Task: estimate the r2SCAN result for phenakite-type lithium selenate.
Answer: c_v at 298 K 0.780 J/g·K

Task: estimate the r²SCAN+U result for Cs2MnF4 (I4/mmm).
Answer: c_v at 298 K 0.410 J/g·K

Task: estimate the r2SCAN result for yttrium mononitride (YN) (P63/mmc).
Answer: c_v at 298 K 0.394 J/g·K

Q: What does r²SCAN+U give for FeInF6 (R-3)?
A: The c_v at 298 K is 0.588 J/g·K.

Task: estimate the r2SCAN result for Gd3AuO6 (P-1).
Answer: c_v at 298 K 0.266 J/g·K

Q: What does r²SCAN+rVV10 give for Ag2HgGeTe3S (Cm)?
A: The c_v at 298 K is 0.212 J/g·K.

Task: estimate the r²SCAN+rVV10 result for cyanobenzene (C7H5N) (Pc).
Answer: c_v at 298 K 1.19 J/g·K

Q: What does r2SCAN give for zircon-type scandium orthovanadate?
A: The c_v at 298 K is 0.684 J/g·K.

Task: estimate the r²SCAN+rVV10 result for Sr3TeSe2 (P-3m1).
Answer: c_v at 298 K 0.266 J/g·K

Task: estimate the r2SCAN result for Rb2RhF6 (P-3m1).
Answer: c_v at 298 K 0.505 J/g·K

Task: estimate the r2SCAN result for SrIn2N2 (P63/mmc).
Answer: c_v at 298 K 0.311 J/g·K

Task: estimate the r2SCAN result for zinc fluorogermanate (ZnGeF6) (R-3).
Answer: c_v at 298 K 0.638 J/g·K

Q: What does r2SCAN give for HoOCl (P4/nmm)?
A: The c_v at 298 K is 0.296 J/g·K.

Task: estimate the r²SCAN+U result for langasite-type Ba3Fe3TaSi2O14.
Answer: c_v at 298 K 0.410 J/g·K

Task: estimate the r2SCAN result for KIn(CO3)2 (R-3).
Answer: c_v at 298 K 0.580 J/g·K

Q: What does r²SCAN+rVV10 give for Cs2NaBi (P63/mmc)?
A: The c_v at 298 K is 0.198 J/g·K.

Q: What does r2SCAN give for LiInSiO4 olivine?
A: The c_v at 298 K is 0.572 J/g·K.

Task: estimate the r2SCAN result for Zn3GaRhO6 (R3m).
Answer: c_v at 298 K 0.450 J/g·K

Q: What does r²SCAN+U give for CaV3O7 (Pnma)?
A: The c_v at 298 K is 0.655 J/g·K.

Q: What does r²SCAN+U give for AgZnFeF6 (P-31c)?
A: The c_v at 298 K is 0.566 J/g·K.

Q: What does r²SCAN+U give for Ba3MnSn2O9 (P-3m1)?
A: The c_v at 298 K is 0.364 J/g·K.

Task: estimate the r²SCAN+rVV10 result for Sr4SbPO (I4mm).
Answer: c_v at 298 K 0.317 J/g·K

Q: What does r2SCAN give for MgRu2O6 (P-31m)?
A: The c_v at 298 K is 0.519 J/g·K.

Q: What does r²SCAN+U give for Dy2Co(SO4)2(TeO3)2 (P-1)?
A: The c_v at 298 K is 0.399 J/g·K.